Simulation summary

Formula	System	Method	Remark	¹⁷O Fermi contact term [MHz]	Principal ¹⁷O hyperfine coupling constant of smallest magnitude [MHz]	Principal ¹⁷O hyperfine coupling constant of intermediate magnitude [MHz]	Largest-magnitude principal component of the oxygen-17 hyperfine interaction [MHz]
amorphous form of InGaZnO4	O atom (neighbours Ga at 1.91 Å (which has 5 O), In at 2.06 Å (5 O), In at 2.12 Å (3 O); 3.34 Å from the defect) at an O vacancy holding one H (charge 0; as H on metal; the missing O was bonded to 2 In and 1 Zn; nearest metals In at 1.9 Å, In at 2.2 Å, Zn at 2.4 Å, Ga at 3.4 Å and Ga at 3.6 Å)	HSE06 on r2SCAN geometries	not checked against measurements; a learned potential made the glass; it may ionize in a larger cell; this form is never the stable one in HSE06	-86.0	-77.0	-78.0	-102